Calculated properties

Q: What does GGA-PBEsol give for monoclinic ZnHgSiSe₂S₂ (C2) (1:1 superlattice)?
A: The mean Se–neighbor distance (3 nearest neighbors) is 2.460 angstrom and the mean S–neighbor distance (3 nearest neighbors) is 2.367 angstrom.

Task: estimate the r2SCAN+D3(BJ) result for HfSSe (C2/m).
Answer: mean Se–neighbor distance (3 nearest neighbors) 2.654 angstrom

Q: What does rev-vdW-DF2 give for MnSSe (P2/m)?
A: The mean Se–neighbor distance (3 nearest neighbors) is 2.457 angstrom.

Q: What does r2SCAN+D3(BJ) give for monoclinic SnZrSe₄ (C2/m)?
A: The mean Se–neighbor distance (3 nearest neighbors) is 2.711 angstrom.

Q: What does DFT-LDA give for triclinic Li₄TeSeO₆ (P1) (1:1 superlattice)?
A: The mean Se–neighbor distance (3 nearest neighbors) is 1.734 angstrom.

Q: What does GGA-PBEsol give for monoclinic PdPtTe₂Se₂ (P2/m) (1:1 superlattice)?
A: The mean Se–neighbor distance (3 nearest neighbors) is 2.533 angstrom and the mean Te–neighbor distance (3 nearest neighbors) is 2.691 angstrom.

Task: estimate the DFT-LDA result for orthorhombic Zn₂GeSe₂S₂ (Fmm2) (3:3 superlattice).
Answer: mean Se–neighbor distance (3 nearest neighbors) 2.392 angstrom